When MnBrCl in C2/m is calculated with r2SCAN+rVV10, the exfoliation energy excluding the vdW contribution is 1.9 meV/Å^2.